Computed values

## 4H-SiC [P6_3mc, No. 186], interstitial C paired with an Al atom occupying a Si lattice site, 4H polytype, charge -1, Cs symmetry
PBEsol at r2SCAN's lattice results
length of the defect's C-C bond: 1.355 Å

## alpha-Al2O3 [R-3c], C on Al's site next to C on Al's site, charge -4, C1 symmetry
RPBE at r2SCAN's lattice results
length of the defect's C-C bond: 1.306 Å

## Si(100)(2×1) with 0.5 ML OH and 0.5 ML H paired on each dimer, with OH confined to one side of the row, C atom (in a molecule with no bond to the surface; bonded to 2 C and N) of intact adsorbed aniline, coverage 0.85 per nm²
r2SCAN+rVV10 results
bonded C–C distance: 1.39 Å
internuclear distance of the carbon-nitrogen bond: 1.41 Å
height above the topmost non-hydrogen atom of the adsorbate-free surface: 2.2 Å

## monoclinic ZrO2 [P21/c], C on O's site next to C on O's site, charge 0, at a 4-fold site of O and a 3-fold site of O, C1 symmetry
r2SCAN results
length of the defect's C-C bond: 1.370 Å
total spin magnetic moment: 0 μB

## gaseous benzenethiol (PhSH), C atom (bonded to 2 C and S), isolated molecule
r2SCAN+rVV10 results
bonded C–C distance: 1.40 Å
internuclear distance of the carbon-sulfur bond: 1.76 Å

## HfO2(-111) (monoclinic, hydroxylated, 2.3 terminal OH nm⁻² + 2.3 bridging OH nm⁻²), C atom (in C8H11O2Si; bonded to 2 C and Si) of the adsorbed product of the step O-H* + SiPh(OMe)3 → O-SiPh(OMe)2* + MeOH, coverage 0.76 per nm²
r2SCAN+rVV10 results
remark: the product may have lower forms
bonded C–C distance: 1.40 Å
internuclear distance of the carbon-silicon bond: 1.89 Å
height above the topmost non-hydrogen atom of the adsorbate-free surface: 2.3 Å

## clean Rh(111), C atom (in C10H10Co2O4; bonded to C and 2 Co, and to 3 Rh of the surface) of reacted dicobalt hexacarbonyl tert-butylacetylene (split into C10H10Co2O4 (on Rh) and 2 × CO (on Rh)), coverage 1.01 per nm²
r2SCAN+rVV10 results
remark: other products may be lower
bonded C–C distance: 1.38 Å
shortest C-Co bond distance: 2.09 Å
C-Co bond length (max): 2.24 Å
min. C-Rh bond length (to surface): 1.96 Å
maximum bond length r_max(C–Rh_surf): 2.16 Å
height above the topmost non-hydrogen atom of the adsorbate-free surface: 1.4 Å

## clean Co(0001), C atom (in C6H5S; bonded to 2 C and S, and to Co of the surface) of reacted PhSH (split into C6H5S (on Co) and H (on Co)), coverage 1.19 per nm²
r2SCAN+rVV10 results
remark: other products may be lower
bonded C–C distance: 1.44 Å
internuclear distance of the carbon-sulfur bond: 1.78 Å
C–Co(surf) bond length: 1.99 Å
height above the topmost non-hydrogen atom of the adsorbate-free surface: 2.0 Å

## beta-Ga2O3, C atom occupying an O lattice site paired with a C atom occupying an O lattice site, charge -2, at a 3-fold site of O, Ci but nearly C2h symmetry
r2SCAN results
length of the defect's C-C bond: 1.578 Å
total spin magnetic moment: 0 μB

## bare NiAl(110), C atom (bonded to 2 C and N) of intact adsorbed aniline, coverage 1.08 per nm²
r2SCAN+rVV10 results
bonded C–C distance: 1.39 Å
internuclear distance of the carbon-nitrogen bond: 1.43 Å
height above the topmost non-hydrogen atom of the adsorbate-free surface: 2.9 Å

## clean Ir(111), C atom (in C14H17Ru; bonded to C and Ru, and to 3 Ir of the surface) of reacted Ru(EtCp)2 (split into C14H17Ru (on Ir) and H (on Ir)), coverage 0.98 per nm²
r2SCAN+rVV10 results
remark: other products may be lower
bonded C–C distance: 1.44 Å
internuclear distance of the carbon-ruthenium bond: 2.00 Å
min. C-Ir bond length (to surface): 2.02 Å
maximum bond length r_max(C–Ir_surf): 2.34 Å
height above the topmost non-hydrogen atom of the adsorbate-free surface: 1.6 Å

## bare a-InGaZnO4 surface, C atom (bonded to 2 C and N) of intact adsorbed aniline, coverage 0.86 per nm²
r2SCAN+rVV10 results
remark: one small patch, and a learned potential made the glass
bonded C–C distance: 1.39 Å
internuclear distance of the carbon-nitrogen bond: 1.43 Å
height above the topmost non-hydrogen atom of the adsorbate-free surface: 0.8 Å